Calculated properties

We ran GFN1-xTB (tight binding) on GaP [#194] and found that its incompressibility is 77 GPa. In experiments on GaP (zincblende, F-43m), the bulk modulus is 88.7 GPa.